CuP2Se (Pbca), F on Se's site; HSE; (+/-) CTL above the VBM: 0.58 eV; (+/-) CTL below the CBM: 0.88 eV
monoclinic Ga2O3, Li_i–S_O; PBE0; (3+/+) CTL above the VBM: 1.69 eV